Computed values

Ir-site V in amorphous Ir45Ta55, mean over sites / RPBE on r2SCAN geometries (remark: not checked against measurements; a learned potential made the glass; some hops end in hardly any well; only 2 sites gave a value; sites were chosen for an easy hop of the host's atom) / vacancy-mediated migration barrier into an adjacent Ir vacancy 0.79 eV